crystal & space group & case & functional & remark & result \\
\hline
AuCa4Ga3 & No. 25 & neutral Ca vacancy (next to 4 Au and 3 Ga), 32-atom supercell & DFT (PBEsol) & - & electronic density of states near the Fermi level (within about 0.4 eV) 0.578 states/eV per atom \\
MgFe4Sn6 & I-42m & (100) surface, 9.8 Å film & optB88-vdW & - & magnetic moment per atom 0.8 μ_B/atom \\
manganese antimonate & No. 162 & (11-20) surface plane, t_film = 7.8 Å & r2SCAN+rVV10 & doubtful: it includes the strain energy of another functional's geometry & surface formation energy 1.7 J/m2 \\
Ba2CrNbO6 & Fm-3m & - & MACE-MPA-0 (machine-learned potential) & not the ground state & volume 14 Å³/atom \\